First-principles data

Formula, Symmetry, Case, Functional, Result, measured
SrRhSi₂, P2₁/m, (013) face, r2SCAN meta-GGA, E_surf 1.02 J/m^2, -
Mg₂Au₅Ga, Pbam, (041) face, RPBE, E_ads(H) from RPBE 0.219 eV, -
Ti₃Fe₅P₄, Pm, -, r2SCAN meta-GGA, shear modulus G 108 GPa; modulus of elasticity 267 GPa, -
Ca₇Ag₁₆InTe₁₆, P3̄m1, -, HSEsol, mean atomic volume 26.6 Å³ per atom, -
Chevrel-phase Mo₃S₄, -, (101̄1) face, RPBE, CO adsorption energy (RPBE) -1.10 eV, -
Bi3AuSe2, P-3m1, -, r2SCAN meta-GGA, mean atomic volume 28.6 Å³ per atom, -
Ni2Pt3, Cmmm, -, r2SCAN meta-GGA, mass per unit volume 17.11 g/cm³; energy above the convex hull of competing phases 28 meV/atom; atomisation energy per atom 5.37 eV per atom; D(EF) 1.15 per eV per atom, -
rutile SnO₂, P4₂/mnm, -, r2SCAN meta-GGA, calculated VBM–CBM gap 1.77 eV, band gap = 3.6 eV (bulk)
CrSn₇O₁₆, Immm, -, r2SCANh, E_f -1.87 eV per atom, -
NiRuGa2, P4/mmm, "(211) surface, no spin", r2SCAN meta-GGA, E_surf 1.70 J/m^2, -
Ba₂Ag₂HfSe₅, C2/m, -, HSE06 hybrid DFT, calculated VBM–CBM gap 0.90 eV, -
Cs₂TiO(P₂O₇), Pnma, (100) face, the study of adsorption in HSE06+D4 (starting from r2SCAN's structures), HSE06+D4 adsorption energy of hydrogen 0.26 eV, -